According to r²SCAN, Ru2NbGe [I4/mmm, #139] has a volume per atom of 14.7 Å³/atom.
At the r²SCAN level, interstitial O in SmPt4Al6 [P-6m2] (remark: 4f moments left out) shows an Eb of one added O atom of 2.37 eV, a lattice volume expansion due to a single oxygen interstitial of 8.2 Å³ and a Δμ_tot of the cell upon incorporation of a single O atom of 0.00 Bohr magnetons.
At the r²SCAN level, La3BiCu2O8 [Amm2, #38] shows a bulk modulus K of 132 GPa.
According to r²SCAN, ZnIn2GeO6 [R3, #146] has a ρ of 6.87 g/cm³, an E_hull (compound itself excluded from the hull) of 45 meV per atom and an atomisation energy per atom of 4.46 eV atom⁻¹.